According to Boltzmann equation in r2SCAN, spinel magnesium chromite (remark: without scattering by spins) has a lattice thermal conductivity anisotropy ratio κ_max/κ_min at room temperature (BTE, r2SCAN) of 1.00, a lattice contribution to the thermal conductivity along the least conducting axis at room temperature, calculated by solving the BTE with the r²SCAN functional of 55.05 W m-1 K-1 and a r2SCAN direction-averaged lattice thermal conductivity κL at room temperature of 55.05 W m-1 K-1.

At the HSE06+D3 level, Sb2Se2S (#166) shows a total magnetic moment per atom of 0.00 μ_B/atom.